Computed values

According to r²SCAN+U+rVV10 shifted to the HSE06 gap, CsMnInCl4 in P21/m has a n at 589 nm along the indicatrix axis 7° from the crystallographic c axis of 1.90, a real part of the refractive index for E ∥ b at 589 nm of 1.91 and a refractive index nearly perpendicular to (100) at a wavelength of 589 nm of 1.97.

At the r²SCAN+U shifted to the HSE06 gap level, K$_2$CeMnO$_4$ in #10 shows a n at 589 nm along the indicatrix axis 32° from the crystallographic c axis of 1.84, a real part of the refractive index for E ∥ b at 589 nm of 1.98 and a principal refractive index at 589 nm (15° from a) of 2.07.

At the r²SCAN shifted to the HSE06 gap level, TlCoMnS$_3$ in #11 shows a n at 589 nm along the indicatrix axis 18° from the crystallographic c axis of 2.15, a principal refractive index at 589 nm (33° from a) of 2.78 and a real part of the refractive index for E ∥ b at 589 nm of 3.83.

According to r²SCAN shifted to the HSE06 gap, KAgSO$_4$ in #159 has a refractive index for 589 nm light polarised normal to the c axis of 1.62 and a c-axis refractive index at 589 nm of 1.61.